TiCuGeAs (space group No. 129), (102)-oriented surface; DFT (r2SCAN); work function Φ: 4.35 eV
LaGa2Al2 (space group No. 139), (103)-oriented surface; DFT (r2SCAN); work function Φ: 3.90 eV
Ti4GeN3 (space group P63/mmc), (10-10) surface; DFT (r2SCAN); work function Φ: 3.12 eV
SrMg5Si2 (space group No. 71), (130)-oriented surface; DFT (r2SCAN); work function Φ: 3.52 eV
ScFe6Ga6 (space group No. 71), (011)-oriented surface; DFT (r2SCAN); work function Φ: 4.22 eV
HfCuGeAs (space group No. 129), (113)-oriented surface; DFT (r2SCAN); work function Φ: 4.61 eV
Sc2Fe3Si (space group No. 194), (11-22)-oriented surface; DFT (r2SCAN); work function Φ: 3.69 eV
TiW4 (space group No. 12), (100)-oriented surface; DFT (r2SCAN); work function Φ: 3.87 eV